formula  system  method  remark  isotropic hyperfine coupling constant of ¹⁷⁷Hf [MHz]  ¹⁷⁷Hf anisotropic hyperfine parameter b (A∥ = a + 2b) [MHz]
monoclinic hafnium(IV) oxide  $\mathrm{Cu_{i}}$–$\mathrm{Ca_{Hf}}$, charge 0, spin 1/2, about C1 symmetry, nucleus: Hf with 7 O at 2.05 to 2.22 Å and 1 Cu at 2.58 Å, 2.58 Å from the atom with the most spin  PBEsol on HSE06 geometries  hardly checked against measurements for such a metal; the isotropic part lacks core polarization  -5.27  -0.23